Formula  Symmetry  Functional  Remark  Formation energy referenced to the P-3m1 phases of Sc2Ge2Se5 and Sc2Ge2S5 [meV per atom]
Sc2Ge2SeS4  P3m1  PET-OMat-S (machine-learned potential)  doubtful: it includes the strain energy of another functional's geometry  16.80
Sc2Ge2Se2S3  P3m1  PET-OMat-S (machine-learned potential)  doubtful: it includes the strain energy of another functional's geometry  11.46
Sc2Ge2Se3S2  P-3m1  SCAN  doubtful: it includes the strain energy of another functional's geometry  17.73